At the HSE06 level, a Rh_Hf center in baddeleyite-type hafnium oxide (remark: less sure for a partly filled d or f shell; a charge may not be stable; the host's gap may be too narrow) shows a trap level Et − Ev (2-/-) of 4.17 eV, a trap depth Ec − Et (2-/-) of 1.51 eV, a trap level Et − Ev (3-/2-) of 4.31 eV and a trap depth Ec − Et (3-/2-) of 1.37 eV.
At the DD-r²SCAN level, the (Ga_Hf + V_O) complex in HZO (Pc) (ordered alloy, lowest-energy configuration for each charge state) (remark: not checked against measurements) shows a trap level Et − Ev (+/2+) of 0.94 eV, a pressure dependence of the (+2/+1) level above EV, d(ET − EV)/dP of -3 meV/GPa and a pressure derivative of the (+2/+1) level depth below the conduction-band minimum of 16 meV/GPa.
At the HSE06 level, a Ge_i center in α-germanium (total magnetic moment 0 μB for q = +2 and 1 μB for q = +1) (remark: one charge is never the lowest (negative U)) shows a trap level Et − Ev (+/2+) of 0.73 eV and a trap depth Ec − Et (+/2+) of 0.06 eV.
At the r²SCAN+rVV10 with HSE06 band edges level, an Al_W center in tungstenite (tungsten disulfide) (P6_3/mmc) (remark: a charge may not be stable; this method missed its lab check) shows a trap level Et − Ev (3-/2-) of 1.57 eV and a trap depth Ec − Et (3-/2-) of 0.01 eV.
At the r²SCAN with HSE06 band edges + a polaron self-interaction correction level, Be on Al's site in InAl7N8 (Cm) (an ordered alloy, on the 4b site with 4 N neighbours at a mean 1.89 Å) (remark: the host's gap may be too narrow; this method missed its lab check) shows an acceptor ionization energy (-/0) of 1.27 eV and a trap depth Ec − Et (-/0) of 3.26 eV.
At the DD-RSH-CAM level, interstitial O in wurtzite AlN (P63mc) (remark: a lower state may be missing; this method missed its lab check) shows a trap level Et − Ev (0/+) of 1.82 eV, a donor ionization energy (0/+) of 4.57 eV, a trap level Et − Ev (2-/0) of 3.93 eV and a trap depth Ec − Et (2-/0) of 2.47 eV.
At the DD-RSH-CAM level, a Ta_i center in baddeleyite (zirconia) (remark: a lower state may be missing; spin-orbit coupling matters here, and is left out; less sure for a partly filled d or f shell; an unsure finite-size correction; this method missed its lab check) shows a trap level Et − Ev (4+/5+) of 2.94 eV and a trap depth Ec − Et (4+/5+) of 3.35 eV.
According to HSE06, interstitial O in amorphous In-Ga-Zn oxide (In:Ga:Zn = 1:4:1) (at a site where it rests at charge 0 as a peroxide ion, with O bonded to Ga at 1.95 Å, Ga at 2.09 Å, and O bonded to Ga at 1.92 Å, Ga at 1.96 Å) (remark: a learned potential made the glass; not checked against measurements, and a related check on crystals missed; one site in one model) has a trap level Et − Ev (2-/0) of 1.26 eV.
According to r²SCAN+rVV10, Sb_In point defect in suspended monolayer InSe (remark: such values missed their lab check) has a trap level Et − Ev (+/2+) of 0.07 eV, a trap depth Ec − Et (+/2+) of 2.01 eV, a CTL (+2/+1) w.r.t. vacuum of -6.20 eV, a trap level Et − Ev (0/+) of 0.67 eV, a donor ionization energy (0/+) of 1.40 eV and a CTL (+1/0) w.r.t. vacuum of -5.60 eV.
At the HSE06 level, the (As_Si + Cl_i) complex in silicon-I (most favourable atomic arrangement for each defect charge) (remark: the pair may not be bound) shows a trap level Et − Ev (0/2+) of 0.45 eV, a pressure dependence of the (+2/0) level above EV, d(ET − EV)/dP of -7 meV/GPa and a pressure derivative of the (+2/0) level depth below the conduction-band minimum of -11 meV/GPa.
At the HSE06 (relaxed in HSE06) level, interstitial O in loosely packed, low-density amorphous InGaZnO4 (4.75 g/cm³) (site with a peroxide configuration at q = 0, O–Zn = 2.01 Å and O–In = 2.25 Å on one O, O–Ga = 1.90 Å and O–In = 2.27 Å on the other) (remark: a learned potential made the glass; not checked against measurements, and a related check on crystals missed; one site in one model) shows a trap level Et − Ev (2-/0) of 1.61 eV.
At the r²SCAN+rVV10 + SOC level, substitutional Nb on the Hf site in freestanding 1T-HfS2 monolayer (remark: such values missed their lab check) shows a trap level Et − Ev (2-/-) of 1.94 eV, a trap depth Ec − Et (2-/-) of -0.37 eV and a CTL (-1/-2) w.r.t. vacuum of -4.71 eV.
At the r²SCAN+rVV10 with HSE06 band edges + a hydrogenic model with r²SCAN's band mass level, a La_Cd center in wurtzite cadmium selenide (remark: spin-orbit coupling matters here, and is left out; less sure for a partly filled d or f shell; this method missed its lab check) shows a trap level Et − Ev (0/+) of 1.57 eV and a donor ionization energy (0/+) of 0.02 eV.
At the DD-r²SCAN level, a Sb_N center in beta-silicon nitride (P6_3/m) (3-fold Si-coordinated N site, mean distance 1.74 Å, total magnetic moment 0 μB for q = +4 and 1 μB for q = +3) (remark: it has rearranged away from the named sites; an unsure charge correction) shows a trap level Et − Ev (3+/4+) of 0.45 eV and a trap depth Ec − Et (3+/4+) of 6.50 eV.
At the r²SCAN+rVV10 + SOC level, a vacancy of As beside a vacancy of As in free-standing monolayer arsenene (buckled honeycomb) (remark: its spin or shape changed in this method; a lower state was found; such values missed their lab check) shows a trap level Et − Ev (0/+) of -0.96 eV, a donor ionization energy (0/+) of 2.75 eV and a CTL (+1/0) w.r.t. vacuum of -6.50 eV.
At the DD-RSH-CAM level, a Cu_C center in cubic diamond (carbon) (remark: less sure for a partly filled d or f shell; a charge may not be stable; this method missed its lab check) shows a trap level Et − Ev (+/2+) of 0.17 eV and a trap depth Ec − Et (+/2+) of 5.38 eV.
According to HSE06, a F_O center in B-tantalum pentoxide (C2/c) (site 8f (2 × Ta, mean bond length 1.92 Å)) (remark: the host's gap is unsure; this method missed its lab check) has a trap level Et − Ev (0/+) of 4.53 eV and a donor ionization energy (0/+) of 0.23 eV.
According to r²SCAN+rVV10, substitutional W on the Zr site in freestanding 1T-ZrS2 monolayer (remark: such values missed their lab check) has an acceptor ionization energy (-/0) of 1.19 eV, a trap depth Ec − Et (-/0) of 0.35 eV and a CTL (0/-1) w.r.t. vacuum of -5.61 eV.
At the r²SCAN+rVV10 + SOC level, C_S point defect in suspended monolayer GaS (remark: such values missed their lab check) shows an acceptor ionization energy (-/0) of 1.44 eV, a trap depth Ec − Et (-/0) of 1.37 eV, a CTL (0/-1) w.r.t. vacuum of -5.05 eV, a trap level Et − Ev (2-/-) of 3.43 eV, a trap depth Ec − Et (2-/-) of -0.63 eV and a CTL (-1/-2) w.r.t. vacuum of -3.06 eV.
According to r²SCAN+rVV10 + SOC, Ge on S's site in free-standing monolayer 1T-SnS2 (remark: the same atoms are lower as another defect; one charge is never the lowest in HSE06 (negative U); such values missed their lab check) has a trap level Et − Ev (+/2+) of 0.72 eV, a trap depth Ec − Et (+/2+) of 1.23 eV and a CTL (+2/+1) w.r.t. vacuum of -6.39 eV.
At the DD-RSH-CAM level, a Mg_i center in cubic scandium oxide (Ia-3) (remark: a lower state may be missing; the carriers may be the host's own; the host's gap may be too wide; this method missed its lab check) shows a trap level Et − Ev (+/2+) of 5.80 eV, a trap depth Ec − Et (+/2+) of 1.48 eV, a trap level Et − Ev (0/+) of 6.13 eV and a donor ionization energy (0/+) of 1.15 eV.
At the HISS level, the (P_Si + H_i) complex in 4H-silicon carbide (P6_3mc) (at the h site of Si, total magnetic moment 1 μ_B for q = +1 and 0 μ_B for q = 0, metastable configuration for q = 0) (remark: one charge is never the lowest (negative U); this method missed its lab check) shows a trap level Et − Ev (0/+) of 1.71 eV and a donor ionization energy (0/+) of 1.97 eV.
According to r²SCAN with HSE06 band edges, a Zn_i center in cuprite cuprous oxide (remark: a lower state may be missing; the guest may have taken a host atom's site; spin-orbit coupling matters here, and is left out) has a trap level Et − Ev (+/2+) of 0.65 eV and a trap depth Ec − Et (+/2+) of 1.38 eV.
At the DD-RSH-CAM level, a Sc_Mg center in rock-salt magnesium oxide (remark: less sure for a partly filled d or f shell; the host's gap may be too wide; this method missed its lab check) shows a trap level Et − Ev (0/+) of 7.72 eV and a donor ionization energy (0/+) of 0.81 eV.
At the HSE06 level, B on O's site in ferroelectric LiTaO3 (R3c) (remark: the host's gap is unsure) shows a trap level Et − Ev (-/3+) of 4.60 eV, a trap depth Ec − Et (-/3+) of 0.89 eV, a trap level Et − Ev (3-/-) of 4.62 eV and a trap depth Ec − Et (3-/-) of 0.87 eV.
At the r²SCAN with HSE06 band edges level, a Ni_i center in tetragonal barium titanate (remark: the perfect host is probably unstable at 0 K; not converged with the cell's size; a lower state may be missing; less sure for a partly filled d or f shell; the host's gap is unsure) shows a trap level Et − Ev (3+/4+) of 0.42 eV and a trap depth Ec − Et (3+/4+) of 2.89 eV.
According to G0W0@r²SCAN + r²SCAN relaxation energies, interstitial As in B4C (Cm) (remark: a lower state may be missing; the host's gap may be too narrow; the guest may have taken a host atom's site; not converged with the cell's size; not checked against measurements) has a trap level Et − Ev (-/+) of 1.90 eV.
According to r²SCAN, N occupying the oxygen site in amorphous 3:2:1 In-Ga-Zn oxide (at an O site originally bonded to Ga at 1.88 Å, Zn at 2.15 Å, In at 2.17 Å, Ga at 2.25 Å) (remark: a learned potential made the glass; not checked against measurements, and a related check on crystals missed; one site in one model) has a trap level Et − Ev (-/+) of 0.31 eV.
At the HSE06 + a hydrogenic model with r²SCAN's band mass level, a Ti_i center in corundum-type gallium oxide (remark: a lower state may be missing; not converged with the cell's size; less sure for a partly filled d or f shell; the host's gap may be too narrow; this method missed its lab check) shows a trap level Et − Ev (+/2+) of 4.57 eV, a trap depth Ec − Et (+/2+) of 0.07 eV, a trap level Et − Ev (0/+) of 4.62 eV and a donor ionization energy (0/+) of 0.02 eV.
At the rev-vdW-DF2 level, C on S's site beside C on S's site in the same plane in free-standing monolayer 2H-MoS2 (remark: such values missed their lab check) shows a trap level Et − Ev (2-/-) of 2.38 eV, a trap depth Ec − Et (2-/-) of -0.66 eV and a CTL (-1/-2) w.r.t. vacuum of -3.78 eV.
At the HSE06 level, Y on Ce's site in ceria (CeO2) (Fm-3m) (remark: r2SCAN misplaces the host's 4f levels; the host's gap may be too narrow; not checked against measurements) shows a trap level Et − Ev (2+/3+) of 0.37 eV, a trap depth Ec − Et (2+/3+) of 3.26 eV, a trap level Et − Ev (+/2+) of 1.05 eV, a trap depth Ec − Et (+/2+) of 2.58 eV, a trap level Et − Ev (-/+) of 1.17 eV and a trap depth Ec − Et (-/+) of 2.46 eV.
According to HSE06, a F_P center in In4AsP3 (P-43m) (ordered alloy) has a trap level Et − Ev (0/2+) of 0.55 eV and a trap depth Ec − Et (0/2+) of 0.60 eV.